DFT results

C16H20Te2 [P-1, #2] was studied in HSE06+D3(BJ) (remark: without LO-TO splitting), where its top zone-centre optical mode equals 3237 cm⁻¹. Within TASK, Ga2Al2BAs5 [P1, #1] (P1 site ordering, fraction of unlike pairs = 53%) is found to have a computed energy band gap of 1.43 eV. Within EAM (force field), FePdPtAu5 [Pmm2] (remark: not the ground state) is found to have a Hill-averaged shear modulus GH of 41.90 GPa, a polycrystalline Young's modulus (Hill) of 116.8 GPa, a Hill-averaged Poisson ratio of 0.393, an aggregate compressional wave velocity VP of 3.660 km/s, a polycrystalline shear wave velocity of 1.535 km/s and an elastic Debye temperature θD of 206.6 K. Co5Cu [P-6m2, #187] was studied in PET-OMat-S (machine-learned potential) (remark: without LO-TO splitting), where its top zone-centre optical mode equals 275 cm⁻¹. Within PBEsol+SOC, FeCo4Cu3 [Pmmm, #47] ((100)-plane biaxial strain: +3%) is found to have a density of states N(E) averaged over approximately EF ± 0.2 eV of 0.991 states/eV per atom, a largest local magnetic moment (spin contribution) of 2.607 μ_B and a magnitude of the largest atomic orbital magnetic moment of 0.095 μ_B. FePbGe [Pbcm, #57] was studied in MACE-MPA-0 (machine-learned potential), where its polycrystalline shear wave velocity equals 1.529 km/s and its elastic Debye temperature θD equals 191.6 K. Sr2Au3ZnGa4 [P-4m2, #115] was studied in WC, where its density of states N(E) averaged over approximately EF ± 0.2 eV equals 0.427 states/eV per atom. Within r2SCAN+D3(BJ), Hf3Te2Se [C2/m] is found to have a mass per unit volume of 10.30 g cm⁻³, an average nearest-neighbor distance ⟨dNN⟩ of 2.788 angstrom, a unit-cell parameter a of 15.43 angstrom, a lattice parameter b of 5.139 angstrom, a β (conventional cell) of 90.26 deg and an avg. NN distance at the Hf site (9 neighbors) of 2.984 angstrom. hexagonal Ni3In was studied in LDA (VWN), where its total magnetic moment per atom equals 0.00 μB/atom. MgMn2Hg2Te5 [Cm, #8] (FM state) was studied in GGA-PBEsol, where its mean atomic volume equals 32.4 Å³ per atom. Within GGA-PBEsol, HfZnGa [P63/mmc] (on the lattice of TiZnGa) is found to have a density of states N(E) averaged over approximately EF ± 0.2 eV of 0.277 states/eV per atom. Li2CaAg2P2 [R-3m] was studied in M11-L, where its computed energy band gap equals 0.47 eV. In2Al5As4Bi3 [R3m, #160] was studied in DFT-LDA (remark: doubtful: it includes the strain energy of another functional's geometry), where its ΔEf equals -0.15 eV atom⁻¹. Within rev-vdW-DF2, SbTeSe4 [C2/c, #15] ((001)-plane biaxial strain: +1.5%, cell clamped out of plane) is found to have a density of states N(E) averaged over approximately EF ± 0.4 eV of 0.396 states/eV per atom, an E_strained − E_unstrained of 3.489 meV/atom and a half-trace of the in-plane stress tensor (compression negative) of 1.416 GPa. Within SOGGA, BaCuMnSe3 [P2_1/m, #11] is found to have a total magnetic moment per atom of 0.67 μB/atom. Within rVV10, C16H8N2 [P-1, #2] (remark: doubtful: the cell isn't fully relaxed) is found to have a computed energy band gap of 1.36 eV. ZnSn4Se5 [R-3m] was studied in GGA-PBEsol, where its density of states N(E) averaged over approximately EF ± 0.2 eV equals 0.067 states/eV per atom. Ti5Ni3 [P4/mmm, #123] was studied in DFT-LDA, where its density of states N(E) averaged over approximately EF ± 0.2 eV equals 1.121 states/eV per atom. Zr5Tl [Cmmm, #65] was studied in r2SCAN meta-GGA, where its ΔEf equals -0.09 eV atom⁻¹. Within TASK, BaLaFe4O7 [I-4, #82] is found to have a total magnetic moment per atom of 1.31 μB/atom. T′-phase lanthanum cuprate was studied in optB88-vdW+U, where its computed energy band gap equals 0.00 eV. vacancy-ordered double perovskite cesium hexabromotellurate (-0.75% uniaxial strain parallel to [001]) was studied in r2SCAN meta-GGA (remark: doubtful), where its hole conductivity effective mass (directional harmonic mean) equals 1.768 m0. Within r2SCAN+D3(BJ), delta-vanadium oxyphosphate is found to have an electron effective mass m* of 2.90 m0. Within LC-ωPBE, K2NaYCl6 [R-3, #148] ((0001)-plane biaxial strain: +3%) is found to have an absorption edge at α = 10 μm⁻¹ of 12.03 eV, a reflectance R at λ = 589 nm of 3.377 %, a real refractive index (589 nm) of 1.450, an extinction coefficient κ (λ = 589 nm) of 0.000, a real refractive index (193 nm) of 1.510 and an extinction coefficient κ (λ = 193 nm) of 0.000.